{"formula": "tetragonal YRh4In6", "sg": "I-42m", "xc": "r2SCAN", "width of the photon-energy range with hyperbolic dispersion [eV]": 0.00, "average imaginary part of the interband relative permittivity (800–2500 nm)": 45}
{"formula": "orthorhombic La3Si", "sg": "Cmcm", "xc": "r2SCAN", "nearest-neighbour La–Si distance [angstrom]": 3.14}
{"formula": "VFe2B4", "sg": "Immm", "xc": "r2SCAN", "elastic stiffness constant C44 [GPa]": 192, "elastic stiffness constant C55 [GPa]": 219, "elastic stiffness constant C66 [GPa]": 215}
{"formula": "Mg2AlSi", "sg": "P21/m", "xc": "r2SCAN", "abs. cross section per particle volume (small sphere in water, 400–700 nm) [μm²/μm³]": 8.1, "abs. cross section per particle volume (small sphere in water, 700–1350 nm) [μm²/μm³]": 3.8}
{"formula": "orthorhombic NiGaS2", "sg": "I212121", "xc": "r2SCAN", "local magnetic moment on Ni [μB]": 0.88}
{"formula": "tetragonal BaSn2Te4", "sg": "I422", "xc": "HSE06", "calculated E_g [eV]": 0.0}
{"formula": "monoclinic MgHf3P4", "sg": "P2/c", "xc": "r2SCAN", "PDOS(E_F) of hafnium 5d orbitals per eV per atom of Hf": 0.64, "PDOS(E_F) of phosphorus 3p orbitals per eV per atom of P": 0.11}
{"formula": "tetragonal Sr2Pt4ZnAs3", "sg": "P-4m2", "xc": "r2SCAN", "real dielectric function ε_1(633 nm)": -0.70, "imaginary part of the dielectric function at 633 nm": 14}